{"compound": "UIrGa5", "space_group": "P4/mmm", "method": "r2SCAN", "intensity reflection coefficient at 450 nm [%]": 46, "intensity reflection coefficient at 550 nm [%]": 50, "intensity reflection coefficient at 633 nm [%]": 55, "intensity reflection coefficient at 650 nm [%]": 55}